Computed values

Crystal	Symmetry	Case	Theory	Remark	Result
wurtzite AlN with 8.33% Ca and 8.33% Hf on the cation sublattice	-	(0001) film at -1% biaxial strain, one quasi-random Al40Ca4Hf4N48 cell	r2SCAN+rVV10	not checked against measurements	piezoelectrically stiffened longitudinal sound velocity along the c axis 9.07 km/s
dimerized Si0.5Ge0.5(100) (2×1) with one Cl adsorbed on every dimer atom	-	recoil ejection of SiCl from the surface, kick along the outward normal to the group SiCl as a whole, which has 3 Si-Ge bonds to the surface and whose Si lies 2.03 Å below the highest atom, 1.22 nm² cell at 0 K, one trajectory after a recoil of 7.69 eV	r2SCAN molecular dynamics	-	maximum restoring force on SiCl 4.25 eV/Å; upward displacement of the SiCl at maximum restoring force 1.07 angstrom; polar ejection angle θ of SiCl at the moment of escape 15 deg; translational kinetic energy of SiCl parallel to the surface at the moment of escape 0.06 eV; kinetic energy of SiCl in its center-of-mass frame as it clears the surface 0.21 eV; slab kinetic energy as SiCl clears the surface 0.53 eV
the gas-phase silylation MoOCl3 + SiHCl3 → MoO(SiCl3)Cl2 + HCl	-	-	transition-state theory with Eckart tunneling on ωB97M-V//ωB97X-D3(BJ)	not checked against measurements	log10 of the per-collision reaction probability at 100 °C in the high-pressure limit -23.6; log10 of the per-collision reaction probability at 200 °C in the high-pressure limit -19.8; log10 of the per-collision reaction probability at 300 °C in the high-pressure limit -17.4; log10 of the per-collision reaction probability at 400 °C in the high-pressure limit -15.6
two-atom system of uncharged O and I in free space	-	lowest electronic state found, classical scattering by the repulsive part of the potential, by centre-of-mass energy	scalar-relativistic CCSD(T)	not checked against measurements	σm at 100 eV 3.18 Å²; σm at 300 eV 1.91 Å²; σm at 1000 eV 0.923 Å²; σm at 3000 eV 0.421 Å²
process HfCl4(C2H4)(g) + e⁻ → HfCl3(C2H4)(g) + Cl⁺(g) + 2e⁻	-	-	B2GP-PLYP-D3(BJ)//ωB97X-D3(BJ)	not checked against measurements	thermochemical threshold Eth(0 K) 17.08 eV
amorphous In-Ga-Zn-O (In:Ga:Zn = 1:1:4)	-	Zn atom (bonded to 5 O; 3.70 Å from the defect) at interstitial H (charge -1; as H on metal; nearest metals Zn at 1.7 Å, In at 1.9 Å, Zn at 2.5 Å, In at 2.9 Å and Zn at 3.2 Å)	r2SCAN	not checked against measurements; a learned potential made the glass; usually not the lowest form at this charge; without the cell's charged background, about 0.2 eV higher per unit of positive charge; with the core hole its sign may differ	Zn 1s XPS binding energy shift (initial-state approximation) referenced to the mean of all Zn sites in the defect-free film -0.05 eV; initial-state contribution to the Zn 1s binding energy shift, referenced to the same atom with no defect present 0.07 eV
the gas-phase reaction [Ga(NEt2)]2 → 2 Ga(NEt2)	-	-	PBE0-D3(BJ)	not checked against measurements	dissociation enthalpy (T = 298 K) 76.7 kJ/mol; reaction entropy ΔSr (298 K, 1 bar) 178 J/(mol K)
cyclo[C(CH2CH3)CH2CH2CH2CH] adsorbed on Ni/Si-terminated NiSi(010) (axes b < a < c)	-	-	rev-vdW-DF2	-	d(C_ads–Si_surf), shortest 1.94 angstrom; maximum C–C bond distance in the adsorbate 1.56 angstrom
SiH2Br adsorbed on W(110)	-	-	rev-vdW-DF2	-	d(Si_ads–W_surf), shortest 2.49 angstrom; d(H_ads–W_surf), shortest 1.84 angstrom; d_max(Si-H) within the adsorbate 1.77 angstrom; d(Si–Br) in the adsorbate 2.23 angstrom
Ir(EtCp)(chd) adsorbed on Ir(211) precovered with 1.6 (EtCp) per nm²	-	1.82 nm² cell, chd: 1,3-cyclohexadiene	rev-vdW-DF2	this method missed its lab check on clean surfaces; it binds differently on the clean surface	E_ads − E_ads(clean surface), positive if weaker 1.96 eV
(101) surface of α-cristobalite SiO2 with a single-silanol density of 4.9 nm⁻²	-	I atom (bonded to Hf; one of 4 alike) of intact adsorbed HfI4, coverage 0.61 per nm²	HSE06 ΔSCF on r2SCAN+rVV10 geometries	not checked against measurements	I 3d5/2 binding energy shift relative to I bonded to Hf in gas-phase HfI4 -1.08 eV
reactant complex of the gas-phase reaction HfCp2Cl2 + SiH3NHSiH3 → Hf(N(SiH3)2)CpCl2 + CpH	-	singlet; second reactant: a molecular model of an imide bridge; surface modeled: silicon nitride	ωB97X-D3(BJ)	-	H–C distance (bond formed in the reaction) 3.41 angstrom; bond order (Mayer) of the H–C bond formed on going from reactants to products 0.00
gaseous SiH2(NHMe2)⁺	-	doublet, cation of: (dimethylamine)dihydridosilicon	ωB97X-D3(BJ)	-	Si partial atomic charge (Hirshfeld) 0.44 e; Hirshfeld charge on each terminal H atom bonded to the central Si -0.03 e; Hirshfeld charge on the dimethylamine ligand 0.61 e; Hirshfeld spin on Si 0.80; Hirshfeld spin population on each terminal H atom bonded to the central Si 0.06; Hirshfeld spin population on the dimethylamine ligand 0.09
monoclinic HfO2	P21/c	Cu on Hf's site, charge 0, spin 1/2, about C1 symmetry, nucleus: Hf with 7 O at 2.04 to 2.25 Å, 3.49 Å from the atom with the most spin	HSE06	a lower, rearranged state exists	Voronoi spin population of the atom -0.001 electrons; atomic d spin population ρd (PAW sphere) -0.001 electrons
an O vacancy in a stack of monoclinic HfO2(010) between W(110) electrodes	-	7.0 Å from the electrode's outer plane at interface 2, in the monoclinic HfO2, at a site bonded to 3 Hf, 9.4×10¹³ per cm²	r2SCAN	one site in one model; another charge is nearly as low	defect charge state with EF aligned to the electrode Fermi level 0.00 e; Bader electrons gained by the electrode from the defect 0.06; nearest Hf-Hf distance spanning the vacancy 3.26 angstrom
polar-face SiO2/4H-SiC interface model 2	-	C atom (bonded to 1 O at 1.46 Å and 3 Si at 1.90 to 1.92 Å; 0.7 Å into the 4H-SiC from the interface at the C face (000-1) of 4H-SiC) in a stack	HSE06 ΔSCF	atoms' shifts narrowly missed their lab check; one small model of the interface	C 1s chemical shift from the average binding energy in the bulk-like region of the 4H-SiC 1.97 eV
Ti(OH)2F–OTi(OH)3 + H2O (aqueous Ti–O cleavage, TiO2 cluster model)	-	3 further explicit waters, in pure water, hydrolysis	ωB97M-V/C-PCM//B3LYP-D4	this method missed its lab check; the metal has fewer neighbors than in many solids, so may react far more easily than its film; the metal may hold too few waters; ωB97M-V's barriers on metals are below measured ones; forms with a further bridge, which can be much lower, were left out	ΔG‡ at 25 °C (maximum rise in G from the reactants or any prior minimum) 43.1 kJ/mol; lg(k/s⁻¹) per bond from Eyring theory in pure H2O at 25 °C 5.2
the reaction AlH(acac)* → AlH* + acac* on Al/Sc-terminated Al3Sc(111)	-	acac: acetylacetonate	rev-vdW-DF2	this method puts whole depositions too far uphill	ΔE of reaction with adsorbates at infinite separation 0.14 eV
Sc-doped, O-deficient tetragonal Hf0.5Zr0.5O2 (P42/nmc) with Sc on 6.25% of cation sites and compensating vacancies on 1.56% of O sites	-	clamped to the polar phase's (111) plane at -3% biaxial strain, in its own lowest orientation, one quasi-random Hf15Zr15Sc2O63 cell	LDA	not checked against measurements; the tetragonal cell is distorted, and is tetragonal only on average	calculated E_gap (counting any defect levels) 3.55 eV
interstitial N at the coincidence interface of tetragonal MoSi2(110) with bcc Ta(110)	-	one solute atom per 1.06 nm², matched at 3:7 surface cells, rotated by 24.7°, Ta strained by 1.4% and -3.1%	r2SCAN	not checked against measurements; an idealized interface, with no sites tried inside the Ta; the conductor would break within itself first	free-surface segregation energy from an interstitial site in bulk MoSi2 (negative if bound) (solute on the Ta fracture surface) -6.44 eV
beta-silicon nitride	#176	C(Si) defect, charge -2, C relaxed off the site, no free-carrier scattering, 1e20 defects/cm³	r2SCAN + T-matrix and Boltzmann transport	this method missed its lab check on dopants that give free carriers; the defect's scattering is probably a little low; this method makes the pure crystal's conductivity far too high	average phonon-defect scattering rate at 2 THz due to force-constant changes only 0.44 ns⁻¹; average phonon-defect scattering rate at 3 THz due to force-constant changes only 4.1 ns⁻¹; average phonon-defect scattering rate at 4 THz due to force-constant changes only 8.4 ns⁻¹; average phonon-defect scattering rate at 6 THz due to force-constant changes only 100 ns⁻¹; average phonon-defect scattering rate at 8 THz due to force-constant changes only 130 ns⁻¹; average phonon-defect scattering rate at 12 THz due to force-constant changes only 140 ns⁻¹
Cl-precovered Rh(111) (6.0 Cl per nm²) with adsorbed HCl	-	1.01 nm² cell	rev-vdW-DF2	-	d(Cl_ads–Rh_surf), shortest 2.51 angstrom; d(Cl–H) in the adsorbate 1.33 angstrom
tetragonal BaTiO3	P4mm	Mg on Ti's site	DD-RSH-CAM	the perfect host is probably unstable at 0 K	transition level ε(-/+) measured from the VBM 1.08 eV; transition level ε(-/+) measured down from the CBM 3.26 eV; transition level ε(2-/-) measured from the VBM 1.10 eV; transition level ε(2-/-) measured down from the CBM 3.24 eV
the gas-phase dissociation CF3COOH⁻ → CF3CO2 + H⁻	-	parent molecule: trifluoroacetic acid	ωB97M-V//ωB97X-D3(BJ)	not checked against measurements; the ion is at best metastable	energy change on dissociation at 0 K 4.05 eV
initially bare (110) surface of rutile TiO2 after exchanging 0.9 oxygen atoms per square nanometer for 2 bromine atoms apiece	-	reaction O(surface) + Br2(g) → 2 Br(surface) + 1/2 O2(g), 1.15 nm² cell	RPBE//r2SCAN+rVV10	not checked against measurements; a rebuilt layer, which a real surface needn't reach; sensitive to the slab's thickness	mean ΔE_rxn from zero up to this coverage 0.91 eV
Si(100)-(2×1), with one Cl on each dimer atom	-	PH3 adsorbed, 1.18 nm² cell	r2SCAN+rVV10	-	d_min(P_molecule–Cl_surface) 3.60 angstrom
Al2O3 on InGaZn4O7 (both amorphous)	-	O atom (bonded to 2 Al at 1.84 to 1.94 Å and 2 Zn at 2.04 to 2.09 Å; 3.1 Å from the defect's centre; 0.1 Å into the amorphous Al2O3 from the interface) at C on O's site with added H (charge 0; spin moment 1 μB; 1.4 Å into the amorphous InGaZn4O7 from the interface) in a stack	PBEsol ΔSCF on HSE06 geometries	atoms' shifts narrowly missed their lab check; one small model of the interface; the mean of any spin-split line; includes a wider rearrangement of the stack; a lower structure may be missing; includes this model's interface dipole	oxygen 1s binding energy minus its average over the interior of the amorphous InGaZn4O7 lacking the defect 0.18 eV
the gas-phase reaction Sn(OiPr)2 → Sn(OiPr) + OiPr	-	-	PBE0-D3(BJ)	not checked against measurements	reaction enthalpy for bond cleavage at 298 K 332.9 kJ/mol; reaction entropy ΔSr (298 K, 1 bar) 181 J/(mol K)
Ru(0001) with an adatom	-	reaction RuCl2(CO)2* → RuCl2(CO)2(g) at the added Ru atom (originally bonded to 3 Ru), 1.57 nm² cell	rev-vdW-DF2//r2SCAN+rVV10	not checked against measurements; a state may be metastable; its electronic state is in doubt	energy required for desorption of the etch product 4.55 eV
gas-phase dissociative ionization e⁻ + Se(NMe2) → Se⁺ + NMe2 + 2 e⁻	-	-	B2GP-PLYP-D3(BJ)//ωB97X-D3(BJ)	not checked against measurements	thermochemical threshold Eth(0 K) 12.12 eV
gas-phase ion-pair formation e⁻ + TiCpCl → TiCl⁺ + Cp⁻ + e⁻	-	-	r2SCAN-D4//ωB97X-D3(BJ)	not checked against measurements	thermochemical threshold Eth(0 K) 9.93 eV
gaseous WCl5(NCO)	-	name: pentachloro(isocyanato)tungsten	binary-encounter-Bethe (BEB) theory on Hartree-Fock orbitals with an ωB97M-V threshold	not checked against measurements; Hartree-Fock's electronic state may differ from DFT's	σ_ion (total, electron impact, 12 eV) 0.275 Å²; σ_ion (total, electron impact, 15 eV) 2.12 Å²; σ_ion (total, electron impact, 20 eV) 7.00 Å²; σ_ion (total, electron impact, 30 eV) 14.3 Å²; σ_ion (total, electron impact, 50 eV) 20.7 Å²; σ_ion (total, electron impact, 70 eV) 22.2 Å²